ZnO, Na-Cu pair (Na_Zn–Cu_Zn), charge 0, Cs symmetry; r2SCAN meta-GGA; average distance between the defect Na atom and 4 neighboring O atoms: 2.191 Å; total spin moment m_spin: 2 μ_B